Computed values

At the r²SCAN+rVV10 level, a single Co adatom on Ru(0001) with Al in a quarter of its top layer (remark: this method missed its lab check on metal adatoms; the slab's magnetism may be an artefact; the added element's arrangement is assumed) shows an adsorption energy from the free atom (negative if bound) of -3.963 eV.
At the LAK on r²SCAN geometries level, an O atom (bonded to 4 In; 3.08 Å from the defect) at interstitial H (charge -1; as a hydroxyl; nearest metals In at 2.5 Å, In at 2.6 Å, In at 2.6 Å, In at 2.7 Å and Zn at 3.4 Å) in amorphous 5:1:3 indium-gallium-zinc oxide (remark: such values missed their lab check; a learned potential made the glass; it may ionize in a larger cell; metals trap two of the electrons, and in HSE06 such forms are almost never as stable as charge +1; includes a lasting rearrangement of the glass) shows a quadrupole coupling C_Q of ¹⁷O of 2.60 MHz.
At the rev-vdW-DF2 level, the sublimation ZnCl2(s) → ZnCl2(g) (layered structure, space group P42/nmc, 2 formula units per primitive cell) (remark: this method missed its lab check on differences between like compounds) shows a change in zero-point energy on sublimation of -2.5 kJ/mol.
According to RPBE//rev-vdW-DF2, the reaction Mo((CH3)3CN)2(CH3)Cl* → Mo((CH3)3CN)2Cl* + CH3* on Mo(110) (remark: a ligand is bound by another atom than usual; further bonds break past the saddle) has an activation barrier from the adsorbed reactant of 0.18 eV.